Calculated properties

| compound | space group | system | theory | Debye temperature from elastic constants [K] |
|---|---|---|---|---|
| IrRhPt2 intermetallic | P3m1 | - | r²SCAN | 305.3 |
| TaRuRhCu | P4mm | - | GGA-PBEsol | 377.5 |
| Cd2BeSe3 | I-4m2 | - | LDA | 236.1 |
| TaSiN2 | P3m1 | - | GGA-PBEsol | 575.3 |
| γ-TiAl | P4/mmm | at 4 GPa | GGA-PBEsol | 573.0 |
| D022 Ni3Nb | - | - | GGA-PBEsol | 475.4 |
| hafnium tungsten nitride HfWN | P3m1 | - | r²SCAN | 412.1 |
| GePbC2 | P-4m2 | - | LDA | 485.2 |
| SrCd | Pm-3m | - | r²SCAN | 187.9 |
| TaTiW2 intermetallic | P4/mmm | - | GGA-PBEsol | 276.1 |
| TiAgGa2 intermetallic | P-6m2 | - | GGA-PBEsol | 359.9 |
| ZrHfCAs | P4/mmm | - | r²SCAN | 452.9 |
| K4H3I | Pm-3m | - | PET-OMAD-S (machine-learned potential) | 234.8 |
| PbSi3O8 | Immm | - | GGA-PBEsol | 680.3 |
| titanium niobium vanadium nitride Ti2NbVN4 | Cmmm | - | GGA-PBEsol | 834.7 |
| In2GaAlSb4 | P-42m | - | LDA | 232.0 |